a single Mo adatom on Cu(111) with Ir in a quarter of its top layer | RPBE (remark: not checked against measurements; the adatom is metastable, as it's lower once it enters or rearranges the surface; it may sink or react before it hops; the added element's arrangement is assumed) | hopping diffusion barrier in the easiest direction 0.749 eV | barrier for exchange with a surface atom 0.836 eV
dissociative electron attachment to gas-phase C2H4 yielding CH2⁻ + CH2, parent molecule: ethylene | PBE0-D3(BJ)//ωB97X-D3(BJ) (remark: not checked against measurements) | thermochemical threshold energy at 0 K 6.67 eV